First-principles data

Cu6Zn (R-3) | HSE06 | average DOS within approximately ±0.2 eV of the Fermi level: 0.210 states/eV per atom
SrTl (Pm-3m), (110) surface, 11.4 Å film | r2SCAN | average DOS within approximately ±0.2 eV of the Fermi level: 0.623 states/eV per atom
ScZrS (P4/nmm), (100) surface, 3.6 Å film | AM05 | average DOS within approximately ±0.2 eV of the Fermi level: 1.009 states/eV per atom
LaIrAl3, (100) film, about 9 Å thick | HSE06 (remark: doubtful) | average DOS within approximately ±0.2 eV of the Fermi level: 0.489 states/eV per atom
Sr2Ga3 (Fdd2, No. 43) | HSE06 | average DOS within approximately ±0.2 eV of the Fermi level: 0.455 states/eV per atom
Ca3Ni2Ga4(0 1 0) (C2/m, No. 12), film 6.4 angstroms in thickness | LDA | average DOS within approximately ±0.2 eV of the Fermi level: 0.705 states/eV per atom
Zr6CO2(10-10) (P-31m, No. 162), film 14.6 angstroms in thickness | r²SCAN+rVV10 | average DOS within approximately ±0.2 eV of the Fermi level: 0.745 states/eV per atom
Ti3Ag(1 0 0) (P4/nmm, No. 129), film 4.3 angstroms in thickness | HSE03 (remark: doubtful: the cell's symmetry or starting geometry may have kept it from a lower structure) | average DOS within approximately ±0.2 eV of the Fermi level: 0.840 states/eV per atom
TaIr2, (010) film, film thickness ~12 Å | r2SCAN | average DOS within approximately ±0.2 eV of the Fermi level: 0.588 states/eV per atom
MnPt6Zn5(0 1 0) (Cmmm, No. 65), film 12.0 angstroms in thickness | r2SCAN (remark: not the ground state) | average DOS within approximately ±0.2 eV of the Fermi level: 0.294 states/eV per atom | spin polarization near the Fermi level: -8.67 % | maximum site-projected spin moment: 4.094 μB
YIr2P2(1 0 0) (P4/nmm, No. 129), film 6.1 angstroms in thickness | TASK | average DOS within approximately ±0.2 eV of the Fermi level: 0.425 states/eV per atom
ThBrCl (P21/m), sheet, 2 layers | rVV10 | average DOS within approximately ±0.2 eV of the Fermi level: 0.499 states/eV per atom
Co2NiSi3 (P-3m1, No. 164) | HSE06 | average DOS within approximately ±0.2 eV of the Fermi level: 0.299 states/eV per atom
RhCoP(1 0 0) (P4/nmm, No. 129), film 8.7 angstroms in thickness | HSE06 | average DOS within approximately ±0.2 eV of the Fermi level: 0.485 states/eV per atom
NbIr8 (I4/mmm), (110) surface, 17.4 Å film | TASK | average DOS within approximately ±0.2 eV of the Fermi level: 0.918 states/eV per atom
MgCu2Zn4(0001) (R-3m, No. 166), film 12.4 angstroms in thickness | mBEEF | average DOS within approximately ±0.2 eV of the Fermi level: 0.294 states/eV per atom